## BN (boron nitride) (F-43m), Mn_B, charge +1, spin 1/2, about D2d symmetry, nucleus: B with 4 N at 1.54 to 1.57 Å, 2.61 Å from the atom with the most spin, mean of 4 alike
r2SCAN on HSE06 geometries results
remark: in a test radical the isotropic part was over 25% off the all-electron value
isotropic ¹¹B hyperfine coupling constant: 15.4 MHz
¹¹B anisotropic hyperfine constant b (A∥ = a + 2b): 2.15 MHz